Computed values

hexagonal SrAuAs (space group P-6m2), Hg-for-Au substitution (site 2 of 2), 1 out of 12 | r2SCAN | ΔE_sub 1.08 eV
triclinic Y6SbP2Se3 (space group P-1), C-for-P substitution, 1 out of 6 | PET-OMAD-S (machine-learned potential) | ΔE_sub 2.67 eV